Relaxed structures from a DFT study of perovskite SrZrO3 with 1 Na for Sr and 1 F for O in 8 formula units; lowest arrangement found, stress-free

They can include metastable forms, forms that only their symmetry keeps from distorting, and reference structures, such as a clean host or a free molecule. Many lattices were held, and may come from another functional. Learned potentials proposed many of the starting structures, and made any amorphous part.

A crystal, started in the perovskite structure (1 F, 1 Na, 23 O, 7 Sr and 8 Zr atoms), loosely relaxed in PBEsol with the lattice free:
40
Lattice="8.1896 -0.0351 0.004 -0.0351 8.1655 0.0059 0.004 0.0059 8.1586" pbc="T T T"
O 5.677 5.949 0.012
O 2.192 6.51 0.014
Sr -0.015 8.014 0.023
Sr 0.112 4.035 0.051
Sr 4.138 3.999 0.059
Sr 4.17 7.995 0.085
O 4.024 1.749 1.701
O 2.26 4.097 1.723
O 8.1 5.858 1.694
O 6.361 0.001 1.767
Zr 1.972 2.063 2.065
Zr 6.097 2.061 2.057
Zr 1.947 6.135 2.065
Zr 6.081 6.094 2.068
O 5.663 4.08 2.264
O 4.001 6.429 2.341
O 1.688 0.021 2.368
O 8.123 2.322 2.405
Sr 3.905 0.064 4.032
Na 8.068 4.214 3.989
Sr 8 0.103 4.051
O 5.83 1.68 4.109
O 2.428 2.248 4.114
Sr 3.915 4.28 4.072
O 1.759 5.788 4.096
O 6.388 6.349 4.093
F 8.124 2.43 5.723
O 1.599 0.053 5.824
O 4 6.472 5.837
O 5.657 4.069 5.906
Zr 5.983 2.037 6.139
Zr 1.944 6.145 6.123
Zr 6.081 6.099 6.122
Zr 2.082 2.042 6.153
O 6.448 0.032 6.389
O 4.029 1.691 6.524
O 2.262 4.084 6.46
O 8.098 5.842 6.521
O 1.528 1.862 8.147
O 6.392 2.391 8.144

A crystal, started in the perovskite structure (NaSr7Zr8O23F), loosely relaxed in PBEsol with the lattice free:
{"group": "Pm", "cell": {"a": 8.16, "b": 8.196, "c": 8.164, "beta": 90.55}, "sites": [["F", "1a", 0.809, 0, 0.7729], ["Na", "1b", 0.4884, 0.5, 0.0031], ["O", "1a", 0.2192, 0, 0.698], ["O", "1a", 0.2965, 0, 0.2741], ["O", "1a", 0.7227, 0, 0.1981], ["O", "1b", 0.2034, 0.5, 0.2203], ["O", "1b", 0.2768, 0.5, 0.7922], ["O", "1b", 0.6983, 0.5, 0.706], ["O", "1b", 0.7844, 0.5, 0.2918], ["O", "2c", 0.003, 0.2083, 0.2795], ["O", "2c", 0.2189, 0.2081, 0.9953], ["O", "2c", 0.2878, 0.2911, 0.4958], ["O", "2c", 0.5026, 0.2892, 0.214], ["O", "2c", 0.5059, 0.1943, 0.7734], ["O", "2c", 0.7234, 0.2039, 0.497], ["O", "2c", 0.7983, 0.2761, 0.9913], ["O", "2c", 0, 0.2882, 0.7099], ["Sr", "1a", 0.4782, 0, 0.0105], ["Sr", "1a", 0.49, 0, 0.5125], ["Sr", "1a", 0.984, 0, 0.5023], ["Sr", "1a", 0.9936, 0, 0.0209], ["Sr", "1b", 0.0173, 0.5, 0.9786], ["Sr", "1b", 0.0249, 0.5, 0.4836], ["Sr", "1b", 0.5079, 0.5, 0.462], ["Zr", "2c", 0.2521, 0.2501, 0.2453], ["Zr", "2c", 0.2539, 0.2504, 0.7461], ["Zr", "2c", 0.746, 0.2644, 0.744], ["Zr", "2c", 0.7511, 0.2511, 0.2417]]}

A crystal, started in the perovskite structure (NaSr7Zr8O23F), relaxed in PBEsol with the lattice free:
{"group": "Pm", "cell": {"a": 8.164, "b": 8.181, "c": 8.17, "beta": 90.55}, "sites": [["F", "1b", 0.7086, 0.5, 0.6888], ["Na", "1b", 0.4819, 0.5, 0.4947], ["O", "1a", 0.1957, 0, 0.7271], ["O", "1a", 0.2801, 0, 0.2869], ["O", "1a", 0.7014, 0, 0.2189], ["O", "1a", 0.7855, 0, 0.807], ["O", "1b", 0.2155, 0.5, 0.2067], ["O", "1b", 0.2964, 0.5, 0.7757], ["O", "1b", 0.8022, 0.5, 0.2784], ["O", "2c", 0.2035, 0.277, 0.4991], ["O", "2c", 0.2775, 0.2141, 0.999], ["O", "2c", 0.4985, 0.2896, 0.28], ["O", "2c", 0.4999, 0.1987, 0.7226], ["O", "2c", 0.7146, 0.3, 0.9959], ["O", "2c", 0.7805, 0.2076, 0.5018], ["O", "2c", 0.9939, 0.3003, 0.7785], ["O", "2c", 0.9974, 0.2084, 0.2144], ["Sr", "1a", 0.0155, 0, 0.4765], ["Sr", "1a", 0.0295, 0, 0.9956], ["Sr", "1a", 0.4989, 0, 0.9879], ["Sr", "1a", 0.516, 0, 0.4828], ["Sr", "1b", 0.4816, 0.5, 0.0233], ["Sr", "1b", 0.9813, 0.5, 0.0123], ["Sr", "1b", 0.9935, 0.5, 0.5168], ["Zr", "2c", 0.2496, 0.2526, 0.2521], ["Zr", "2c", 0.2513, 0.2518, 0.7465], ["Zr", "2c", 0.7484, 0.2519, 0.2497], ["Zr", "2c", 0.75, 0.238, 0.752]]}

A crystal, started in the perovskite structure (NaSr7Zr8O23F), relaxed in r2SCAN+rVV10 with the lattice free:
{"group": "Pm", "cell": {"a": 8.177, "b": 8.201, "c": 8.19, "beta": 90.45}, "sites": [["F", "1b", 0.7071, 0.5, 0.6888], ["Na", "1b", 0.4832, 0.5, 0.4955], ["O", "1a", 0.1972, 0, 0.7288], ["O", "1a", 0.2804, 0, 0.2833], ["O", "1a", 0.702, 0, 0.2189], ["O", "1a", 0.7857, 0, 0.8048], ["O", "1b", 0.2145, 0.5, 0.21], ["O", "1b", 0.2971, 0.5, 0.7727], ["O", "1b", 0.8009, 0.5, 0.2779], ["O", "2c", 0.2039, 0.2746, 0.4992], ["O", "2c", 0.2783, 0.2175, 0.999], ["O", "2c", 0.4985, 0.29, 0.282], ["O", "2c", 0.5, 0.1994, 0.7222], ["O", "2c", 0.7143, 0.2987, 0.9958], ["O", "2c", 0.7812, 0.2085, 0.5018], ["O", "2c", 0.9939, 0.3003, 0.7784], ["O", "2c", 0.9973, 0.2096, 0.2147], ["Sr", "1a", 0.0149, 0, 0.4778], ["Sr", "1a", 0.0278, 0, 0.9963], ["Sr", "1a", 0.4985, 0, 0.9884], ["Sr", "1a", 0.5142, 0, 0.4832], ["Sr", "1b", 0.4815, 0.5, 0.0221], ["Sr", "1b", 0.9823, 0.5, 0.0126], ["Sr", "1b", 0.9941, 0.5, 0.5151], ["Zr", "2c", 0.2498, 0.2528, 0.2523], ["Zr", "2c", 0.2514, 0.2521, 0.7464], ["Zr", "2c", 0.7479, 0.2521, 0.25], ["Zr", "2c", 0.7498, 0.2383, 0.7515]]}

A crystal, started in the perovskite structure (NaSr7Zr8O23F), relaxed in LDA with the lattice free:
{"group": "Pm", "cell": {"a": 8.093, "b": 8.107, "c": 8.1, "beta": 90.61}, "sites": [["F", "1b", 0.7086, 0.5, 0.686], ["Na", "1b", 0.4834, 0.5, 0.4958], ["O", "1a", 0.1945, 0, 0.7268], ["O", "1a", 0.2811, 0, 0.2877], ["O", "1a", 0.6987, 0, 0.2187], ["O", "1a", 0.7858, 0, 0.8094], ["O", "1b", 0.2144, 0.5, 0.205], ["O", "1b", 0.3005, 0.5, 0.7738], ["O", "1b", 0.8041, 0.5, 0.279], ["O", "2c", 0.1994, 0.2768, 0.4989], ["O", "2c", 0.2798, 0.2138, 0.9989], ["O", "2c", 0.4985, 0.2922, 0.2838], ["O", "2c", 0.5001, 0.1968, 0.7208], ["O", "2c", 0.7123, 0.3017, 0.996], ["O", "2c", 0.7825, 0.2067, 0.5019], ["O", "2c", 0.9943, 0.302, 0.7806], ["O", "2c", 0.9972, 0.2072, 0.2122], ["Sr", "1a", 0.0163, 0, 0.4752], ["Sr", "1a", 0.0312, 0, 0.9944], ["Sr", "1a", 0.4999, 0, 0.9855], ["Sr", "1a", 0.5175, 0, 0.4819], ["Sr", "1b", 0.4798, 0.5, 0.0246], ["Sr", "1b", 0.9794, 0.5, 0.0139], ["Sr", "1b", 0.9917, 0.5, 0.5186], ["Zr", "2c", 0.2496, 0.2528, 0.2524], ["Zr", "2c", 0.2516, 0.252, 0.746], ["Zr", "2c", 0.7482, 0.2519, 0.2495], ["Zr", "2c", 0.7501, 0.2385, 0.7521]]}
